According to LAK on r2SCAN geometries, a Zn atom (bonded to 4 O at 1.97 to 2.06 Å) in a-InZnO (In:Zn = 1:3) (quenched sample no. 3, free of defects) (remark: such values missed their lab check; a learned potential made the glass; the sign means little, as η is near 1) has a quadrupole coupling C_Q of ⁶⁷Zn of 19.0 MHz. At the r2SCAN level, a Zn atom (bonded to 4 O; 2.64 Å from the defect) at interstitial H (charge -1; as a hydroxyl; nearest metals Ga at 2.5 Å, Ga at 2.5 Å, Zn at 2.6 Å, Zn at 3.0 Å and In at 3.3 Å) in a-InGaZnO4 (remark: such values missed their lab check; a learned potential made the glass; it may ionize in a larger cell; metals trap two of the electrons, and in HSE06 such forms are almost never as stable as charge +1; includes a lasting rearrangement of the glass) shows a quadrupole coupling C_Q of ⁶⁷Zn of 21.4 MHz and a field-gradient asymmetry η of 0.84. According to LAK on r2SCAN geometries, a Zn atom (bonded to 4 O at 1.90 to 2.07 Å) in amorphous In-Ga-Zn-O (In:Ga:Zn = 1:3:6) (quenched sample no. 4, free of defects) (remark: such values missed their lab check; a learned potential made the glass; the sign means little, as η is near 1) has a quadrupole coupling C_Q of ⁶⁷Zn of 21.5 MHz. According to HSE06 on r2SCAN geometries, a Zn atom (bonded to 4 O at 1.95 to 2.00 Å) (the lower in coupling of 2 such) in a-InZnO (In:Zn = 1:5) (quenched sample no. 1, free of defects) (remark: such values missed their lab check; a learned potential made the glass) has a quadrupole coupling C_Q of ⁶⁷Zn of 6.1 MHz.